Simulation summary

* Pb2SO5 [C2/m]: PBEsol mean electron effective mass 0.57 m_e
* K2MnH6 [Fm-3m]: PBEsol mean electron effective mass 2.73 m_e
* orthorhombic CaPb₄S₅ [Immm, No. 71]: LDA mean electron effective mass 0.25 m_e
* CsTiO6I [C2]: LDA mean electron effective mass 0.75 m_e
* cubic Cs₂AgRhF₆ [Fm3̄m, No. 225]: MS1 mean electron effective mass 0.81 m_e
* monoclinic ordered HfS₀.₂Se₁.₈ [Cm, No. 8]: r2SCAN+D3(BJ) (remark: doubtful) mean electron effective mass 0.51 m_e
* monoclinic SrCaU₂O₈ [P2/m, No. 10]: rMS-RPBEl (remark: doubtful) mean electron effective mass 4.22 m_e
* rhombohedral CdZn₄S₂Se₃ [R3m, No. 160]: optB86b-vdW mean electron effective mass 0.11 m_e
* rhombohedral CdInSbSe [R3m, No. 160]: LAK mean electron effective mass 0.06 m_e
* orthorhombic Ca₃SO₅ [Imm2, No. 44]: r2SCAN mean electron effective mass 0.55 m_e
* CdGa2HfO6 [P-3m1]: PBEsol mean electron effective mass 0.29 m_e
* KRbAg2O4 [Amm2]: r2SCAN mean electron effective mass 1.30 m_e
* monoclinic Pb₃SnSe₂Te₂ [Cm, No. 8]: r2SCAN (remark: doubtful) mean electron effective mass 0.21 m_e
* monoclinic MgMnF₄ [C2/c, No. 15]: r2SCAN+rVV10 mean electron effective mass 0.52 m_e
* monoclinic MgCdSSe [Pm, No. 6]: LDA mean electron effective mass 0.14 m_e
* BSi2As [I-42d]: HSE06 mean electron effective mass 0.28 m_e
* monoclinic Cd₄HgS₄Se [Cm, No. 8]: r2SCAN mean electron effective mass 0.11 m_e
* monoclinic MgPbBr₄ [P2/m, No. 10], atomically thin sheet, 1 layer: TASK (remark: doubtful) mean electron effective mass 1.19 m_e
* Ge2SnN4 [R3m]: PBEsol mean electron effective mass 0.15 m_e
* Mg2Zn4InGa3O12 [Pm]: LDA mean electron effective mass 0.22 m_e
* rhombohedral MgSnSi₂O₆ [R3, No. 146], atomically thin sheet, 1 layer: LDA mean electron effective mass 1.32 m_e
* 4H-CdBr₂, atomically thin sheet, 2 layers: r2SCAN+D3(BJ) mean electron effective mass 0.33 m_e
* SbSeCl [R-3m], sheet, 5 layers: r2SCAN+D3(BJ) mean electron effective mass 0.20 m_e
* monoclinic BiSb₃Se₄Cl₄ [Cm, No. 8]: r2SCAN+D3(BJ) mean electron effective mass 0.38 m_e
* monoclinic ordered SrTe₁.₅Se₁.₅ [Cm, No. 8]: WC (remark: doubtful) mean electron effective mass 0.26 m_e
* Pb2GeSe4 [Ama2]: r2SCAN mean electron effective mass 0.41 m_e
* HgTeCl [P-1]: r2SCAN+D3(BJ) mean electron effective mass 0.20 m_e
* triclinic BaSr₃In₂Ga₂O₁₀ [P1, No. 1]: r2SCAN mean electron effective mass 0.31 m_e
* tetragonal AgCu₂PSe₄ [I4̄2m, No. 121]: MS0 mean electron effective mass 0.09 m_e
* monoclinic SrPb₂Te₂Se [C2/m, No. 12]: HISS mean electron effective mass 0.21 m_e
* orthorhombic perovskite SrZrO₃ [Pnma, No. 62]: LDA mean electron effective mass 0.67 m_e
* BaSr2CaS4 [Cmmm]: PBEsol (remark: doubtful) mean electron effective mass 0.41 m_e